With DFT-r2SCAN, we obtain for low-density a-InGaZnO4 (5.53 g/cm³) with interstitial O (charge 0, as a peroxide ion, with O bonded to Zn at 1.98 Å, In at 2.17 Å, and O bonded to Ga at 1.99 Å, Zn at 2.05 Å, In at 2.57 Å) (remark: a learned potential made the glass) an O–O bond distance of 1.485 angstrom, a highest harmonic vibrational frequency of the defect atoms (host fixed) of 881 1/cm and a mean Bader atomic charge Q_B of the specified O atoms of -0.73 e.
With DFT-r2SCAN, we obtain for interstitial O2 in amorphous In-Zn-O (In:Zn = 1:3) (charge -1, as a superoxide ion, with O bonded to Zn at 2.24 Å, Zn at 2.42 Å, and O bonded to Zn at 2.02 Å, Zn at 2.43 Å) (remark: a learned potential made the glass) an O–O bond distance of 1.334 angstrom, a highest harmonic vibrational frequency of the defect atoms (host fixed) of 1128 1/cm and a mean Bader atomic charge Q_B of the specified O atoms of -0.41 e.
Calculations on interstitial O in amorphous In-Ga-Zn oxide (In:Ga:Zn = 3:2:1) (charge 0, as a peroxide ion, with O bonded to Zn at 2.10 Å, In at 2.13 Å, In at 2.37 Å, and O bonded to Ga at 2.08 Å, In at 2.27 Å, In at 2.58 Å) with DFT-r2SCAN (remark: a learned potential made the glass) yield an O–O bond distance of 1.521 angstrom, a highest harmonic vibrational frequency of the defect atoms (host fixed) of 819 1/cm and a mean Bader atomic charge Q_B of the specified O atoms of -0.72 e.
With DFT-r2SCAN, we obtain for interstitial O in amorphous In-Zn oxide (In:Zn = 1:1) (charge 0, as a peroxide ion, with O bonded to Zn at 1.94 Å, In at 2.22 Å, Zn at 2.38 Å, and O bonded to Zn at 1.95 Å, In at 2.28 Å, Zn at 2.47 Å) (remark: a learned potential made the glass) an O–O bond distance of 1.509 angstrom, a highest harmonic vibrational frequency of the defect atoms (host fixed) of 844 1/cm and a mean Bader atomic charge Q_B of the specified O atoms of -0.72 e.